First-principles data

r2SCAN run on magnesium molybdate in Cmcm, for T = 600 K finished: median free path (heat carriers) = 8.8 nm, median speed (heat carriers) = 2.9 km/s, median lifetime (heat carriers) = 3.1 ps
r2SCAN run on Ti8C5 in R-3m, for T = 300 K finished: median free path (heat carriers) = 130 nm, median speed (heat carriers) = 4.6 km/s, median lifetime (heat carriers) = 27 ps
r2SCAN+rVV10 run on tetradymite-type Sb2Te2Se in R-3m, at 300 K finished: median free path (heat carriers) = 21 nm, median speed (heat carriers) = 1.5 km/s, median lifetime (heat carriers) = 13 ps
r2SCAN run on KPuO2(CO3) in P63/mmc, at 300 K finished: median free path (heat carriers) = 12 nm, median speed (heat carriers) = 2.3 km/s, median lifetime (heat carriers) = 5.0 ps
r2SCAN run on C-type lutetium pyrosilicate, for T = 600 K finished: median free path (heat carriers) = 24 nm, median speed (heat carriers) = 3.0 km/s, median lifetime (heat carriers) = 7.1 ps
r2SCAN+U run on Sr4NiO6 in R-3c, for T = 300 K finished: median free path (heat carriers) = 27 nm, median speed (heat carriers) = 2.9 km/s, median lifetime (heat carriers) = 8.0 ps
r2SCAN run on LiCaAs in Pnma, for T = 600 K finished: median free path (heat carriers) = 11 nm, median speed (heat carriers) = 2.8 km/s, median lifetime (heat carriers) = 3.9 ps
r2SCAN run on K2BeO2 in P21/c, for T = 300 K finished: median free path (heat carriers) = 3.6 nm, median speed (heat carriers) = 2.2 km/s, median lifetime (heat carriers) = 1.6 ps
r2SCAN+rVV10 run on ordered MoTe0.5Se1.5 in P-6m2, for T = 600 K finished: median free path (heat carriers) = 53 nm, median speed (heat carriers) = 2.7 km/s, median lifetime (heat carriers) = 14 ps
r2SCAN run on SLAO in I4mm, for T = 600 K finished: median free path (heat carriers) = 18 nm, median speed (heat carriers) = 3.6 km/s, median lifetime (heat carriers) = 4.6 ps
r2SCAN+U run on SrCo6O11 in P63/mmc, for T = 300 K finished: median free path (heat carriers) = 59 nm, median speed (heat carriers) = 4.0 km/s, median lifetime (heat carriers) = 14 ps
r2SCAN+U run on La3VO6 in Cmc21, for T = 300 K finished: median free path (heat carriers) = 36 nm, median speed (heat carriers) = 2.6 km/s, median lifetime (heat carriers) = 11 ps
r2SCAN run on Nb4N5 in I4/m, for T = 600 K finished: median free path (heat carriers) = 24 nm, median speed (heat carriers) = 3.9 km/s, median lifetime (heat carriers) = 5.9 ps
r2SCAN run on half-Heusler lithium zinc nitride, for T = 600 K finished: median free path (heat carriers) = 11 nm, median speed (heat carriers) = 3.5 km/s, median lifetime (heat carriers) = 3.3 ps
r2SCAN run on CuZn2AlS4 in I-42m, for T = 300 K finished: median free path (heat carriers) = 270 nm, median speed (heat carriers) = 3.0 km/s, median lifetime (heat carriers) = 80 ps
r2SCAN run on ZnSnTeO6 in P321, at 600 K finished: median free path (heat carriers) = 25 nm, median speed (heat carriers) = 3.1 km/s, median lifetime (heat carriers) = 6.5 ps
r2SCAN run on CaCu2O3 in Pmmn, for T = 600 K finished: median free path (heat carriers) = 6.9 nm, median speed (heat carriers) = 2.8 km/s, median lifetime (heat carriers) = 2.6 ps
r2SCAN+U run on NiCrO4·H2O in C2/c, for T = 300 K finished: median free path (heat carriers) = 13 nm, median speed (heat carriers) = 2.7 km/s, median lifetime (heat carriers) = 4.6 ps
r2SCAN run on Rb2Zr3OF12 in R-3m, for T = 600 K finished: median free path (heat carriers) = 5.0 nm, median speed (heat carriers) = 2.2 km/s, median lifetime (heat carriers) = 1.8 ps
r2SCAN+rVV10 run on MgGa2Te4 in R-3m, for T = 300 K finished: median free path (heat carriers) = 37 nm, median speed (heat carriers) = 1.7 km/s, median lifetime (heat carriers) = 20 ps
r2SCAN run on Mg2ZrO4 in C2/m, for T = 300 K finished: median free path (heat carriers) = 78 nm, median speed (heat carriers) = 4.2 km/s, median lifetime (heat carriers) = 17 ps
r2SCAN run on CaY2ZrO6 in R3, at 300 K finished: median free path (heat carriers) = 88 nm, median speed (heat carriers) = 3.5 km/s, median lifetime (heat carriers) = 19 ps
r2SCAN run on Ca5Zr3F22 in P21212, for T = 300 K finished: median free path (heat carriers) = 9.1 nm, median speed (heat carriers) = 2.5 km/s, median lifetime (heat carriers) = 3.0 ps
r2SCAN run on strontium orthostannate in Pbam, for T = 600 K finished: median free path (heat carriers) = 25 nm, median speed (heat carriers) = 3.0 km/s, median lifetime (heat carriers) = 7.1 ps